DFT results

| Crystal | Space group | Functional | Enthalpy of formation [eV/atom] | observed |
|---|---|---|---|---|
| cubic SrSnO3 | Pm-3m | r2SCAN+rVV10 | -2.53 | - |
| Sr2ZnO3 | C2/c | hybrid DFT (HSE06) | -2.34 | - |
| B2 CoGa | Pm-3m | DFT (r2SCAN) | -0.19 | formation enthalpy = -71 kJ/mol (B2) |
| Ag₂Au₈In | C2/m, no. 12 | DFT (r2SCAN) | -0.09 | - |
| Ru₂Ir | Cmcm, no. 63 | DFT (r2SCAN) | -0.06 | - |
| Sc₂Cu₁₇ | R3̄m, no. 166 | DFT (r2SCAN) | -0.07 | - |
| Y₇ScTa₂₄N₄₈ | Cm, no. 8 | r2SCANh | -1.39 | - |
| Hg₂Ni₂SF₆ | Fd3̄m, no. 227 | DFT (r2SCAN) | -1.78 | - |
| Zr₄C₃N | R3̄m, no. 166 | DFT (PBEsol) | -1.20 | - |
| Rb₂Sn(OH)₆ | R3̄, no. 148 | r2SCAN+rVV10 | -1.48 | - |
| ZrNi3P2 | C2/m | DFT (r2SCAN) | -0.92 | - |
| GeSe₂ | P4₂/nmc, no. 137 | HSE06+D3 | -0.28 | GeSe2 (phase not stated): formation enthalpy = -90 kJ/mol (298 K) |
| B | Pnnm | DFT (r2SCAN) | 0.03 | B (amorphous): formation enthalpy = 0.9 kcal/mol (298 K) |
| Cu₂AlBO₄ | I4̄, no. 82 | DFT (r2SCAN) | -1.86 | - |
| Ti₃Re₂In | P4/mmm, no. 123 | DFT (r2SCAN) | -0.45 | - |
| Nb₂Se₃ | P2₁/m, no. 11 | r2SCAN+rVV10 | -1.02 | - |
| Sr₂Ag₃In | Cm, no. 8 | r2SCAN+rVV10 | -0.33 | - |
| Zr₃PbC | Pnma, no. 62 | DFT (r2SCAN) | -0.55 | - |
| tetragonal SrHfO₃ | I4/mcm, no. 140 | r2SCAN+rVV10 | -3.71 | SrHfO3 (monoclinic): formation enthalpy = -3.787 eV/atom |
| InSiS₃ | P3̄1m, no. 162 | rev-vdW-DF2 | -0.62 | - |
| CdMnSnO₄ | P4₁22, no. 91 | hybrid DFT (HSE06) | -1.61 | - |
| K₂Sr₃Br₈ | C2/m, no. 12 | DFT (r2SCAN) | -2.27 | - |
| Ag₂InGaTe₂Se₂ | C2, no. 5 | DFT (r2SCAN) | -0.43 | - |
| Cu₂Mg₂₈GaAlO₃₂ | Cmmm, no. 65 | r2SCANh | -2.81 | - |
| GeV₁₆Si₇O₅₆ | R3̄, no. 148 | DFT (r2SCAN) | -2.54 | - |
| CdAs2 | P43212 | hybrid DFT (HSE06) | -0.14 | CdAs2 (I4122): formation enthalpy = -4.2 kcal/mol (298 K) |
| Sr₃SnO₅ | I4/mcm, no. 140 | r2SCAN+rVV10 | -2.61 | - |
| pyrochlore La₂Hf₂O₇ | Fd3̄m, no. 227 | hybrid DFT (HSE06) | -3.69 | - |
| Mn3FeGe2 | Ibam | r2SCAN+rVV10 | -0.18 | - |
| RhInSb | Aem2 | r2SCAN+rVV10 | -0.42 | - |
| scheelite-type SrZnF₄ | - | DFT (r2SCAN) | -3.40 | - |
| Zn2GeSiSb4 | I-4 | DFT (r2SCAN) | -0.04 | - |